Compound; Space group; Functional; Result
tetragonal PbTl₂Sb; P4/nmm; PET-OMAD, quasi-harmonic to first order (on a structure that the potential relaxed and DFT didn't); average Grüneisen parameter at 300 K from a machine-learning potential 1.98
rhombohedral H₃O₄N; R3; r2SCAN+D3; enthalpy of formation -0.72 eV atom⁻¹
orthorhombic Zr₂ScCTe; Cmcm; r²SCAN; "solar absorptivity of a planar surface 50 %; negative of the ratio of the real to the imaginary part of the permittivity at 633 nm 0.00; reflectivity at 633 nm 48 %; luminous transmittance T_lum at a film thickness of 10 nm 37 %"
cubic SnZr₃; Pm3̄m; r²SCAN; "ρ 7.31 g/cm3; energy above the lowest-energy combination of other phases 30 meV per atom; atomization energy per atom 5.48 eV atom⁻¹; D(E_F) 0.98 per eV per atom"
orthorhombic Au₂Li₃I₅; C222₁; r²SCAN; net magnetization 0.00 Bohr magnetons per atom
tetragonal PdCaH₂; P4/mmm; r²SCAN; cell volume per atom 12.1 Å3/atom
tetragonal SrTl₂F₄; I4/mmm; HSE; "electronic dielectric constant 2.82; minimum optical vibrational frequency 36 cm⁻¹; maximum vibrational wavenumber 349 cm⁻¹"
tetragonal CdAs₂; I4₁22; r2SCAN+rVV10; cell volume per atom 24.9 Å3/atom